harmonic transition-state theory on r²SCAN+rVV10//rev-vdW-DF2 run on decomposition of surface-bound CCOH to surface-bound CCO and hydrogen adatom on Ir(100) (remark: the same calculation in rev-vdW-DF2 missed its lab check on barriers) finished: log10 of the forward rate constant in s⁻¹ (200 °C) = 2.9, log10 of the forward rate constant in s⁻¹ (300 °C) = 4.7, log10 of the forward rate constant in s⁻¹ (400 °C) = 6.0, log10 of the backward rate constant in s⁻¹ (300 °C, per site at unit coverages) = -1.4